{"compound": "Ti4CS", "space_group": "I-4m2", "method": "PET-OMat-S (machine-learned potential)", "elastic constant C44 [GPa]": 31.62, "Poisson's ratio (Hill average)": 0.334, "longitudinal speed of sound in a polycrystal [km/s]": 6.589, "transverse speed of sound in a polycrystal [km/s]": 3.290, "elastic Debye temperature [K]": 441.9}